First-principles data

C interstitial near the nitrided SiO2–4H-SiC(11-20) interface, in a-SiO2 0.1 Å from interface 2, nearest neighbours 1 H + 1 N + 1 Si when q = +2, 1 O + 2 Si when q = -2
functional: HISS
remark: one site in one model; the defect moves or rebonds away from this site; the same calculation in HSE06 missed its lab check
effective electron correlation energy, U_eff, of the defect in charge state +1: 0.04 eV

SiH3CH3* → SiH2CH3* + H* on NiSi2(111), Si-terminated, 7.8 CO nm⁻² precoverage, slab area 1.15 × 10⁻¹⁴ cm² per cell
functional: rev-vdW-DF2
remark: this method missed its lab check on clean surfaces' barriers; the layer has a lower arrangement that the search missed; the surface itself rearranges; the layer is metastable; it binds differently on the clean surface
change in apparent activation energy relative to the clean surface, both measured from the gas phase: -0.33 eV

GaAs, rhodium-for-gallium substitution (Rh_Ga), global-minimum configuration found for each charge state
functional: HSE06 hybrid DFT
minimum eigenvalue of the elastic dipole tensor P(q = +1), electron chemical potential at the VBM (positive for a defect that expands the host): -3.9 eV
second-largest principal value of the elastic dipole tensor P_ij at q = +1 with the Fermi level at the valence band edge (positive sign for expansion): -3.2 eV
maximum eigenvalue of the elastic dipole tensor P_ij for q = +1 and E_F = E_VBM (positive = expansive): 3.1 eV

AlN, strontium-for-aluminum substitution (Sr_Al), charge +2, spin 3/2, about Cs symmetry, nucleus: Al with 4 N at 1.87 to 1.92 Å, 1.92 Å from the atom with the most spin
functional: HSE06 hybrid DFT
remark: the ground state is unsure; the isotropic part lacks core polarization
smallest-magnitude principal value of the ²⁷Al hyperfine tensor: -8.23 MHz
intermediate-magnitude principal value of the ²⁷Al hyperfine tensor: -9.02 MHz
²⁷Al principal hyperfine constant A_ii (largest in magnitude): -9.23 MHz